DFT results

## Ca2Au2Al in C2/c, (100) surface, 4.9 Å film
HSE06 results
electron work function: 2.84 eV